Computed values

Y2CdGe2 (P4/mbm), Ga substituting for Cd, 1 in 6 by DFT (PBEsol) → unit-cell parameter a 7.181 Å, cell length c 4.161 Å, average distance from the dopant site to its 4 nearest neighbors 2.829 Å, volume change per atom -0.731 %